Computed values

At the r2SCAN+rVV10 level, Be$_4$NaP$_3$ in P4/mmm shows a density of 2.16 g/cm^3, an energy above the convex hull of competing phases of 35 meV per atom and a cohesive energy of 3.83 eV per atom.
At the r2SCAN+rVV10 level, NH$_4$InBr$_2$ in Pmm2 shows a density of 3.84 g/cm^3 and a cohesive energy of 3.09 eV per atom.
At the r2SCAN+rVV10 level, Sn$_6$Li$_5$ in Immm shows a density of 5.35 g/cm^3, an energy above the convex hull of competing phases of 49 meV per atom, a cohesive energy of 2.89 eV per atom and a Fermi-level density of states of 0.34 per eV per atom.
According to r2SCAN meta-GGA, CaTl2Sn in P4/mmm has a density of 8.49 g/cm^3, an energy above the convex hull of competing phases of 64 meV per atom, a cohesive energy of 2.69 eV per atom and a Fermi-level density of states of 0.54 per eV per atom.
According to r2SCAN meta-GGA, GaIrLa in I4$_1$md has a density of 9.85 g/cm^3, an energy above the convex hull of competing phases of 45 meV per atom, a cohesive energy of 5.44 eV per atom and a Fermi-level density of states of 0.63 per eV per atom.
At the r2SCAN meta-GGA level, PbBe$_2$Au$_2$ in I4/mmm shows a density of 11.95 g/cm^3, a cohesive energy of 3.50 eV per atom and a Fermi-level density of states of 0.27 per eV per atom.
According to r2SCAN meta-GGA, BC2N in R3m has a density of 3.48 g/cm^3, an energy above the convex hull of competing phases of 281 meV per atom and a cohesive energy of 6.96 eV per atom.
According to r2SCAN+rVV10, PtK$_2$H$_4$ in P4$_2$/mnm has a density of 3.75 g/cm^3, an energy above the convex hull of competing phases of -27 meV per atom and a cohesive energy of 2.95 eV per atom.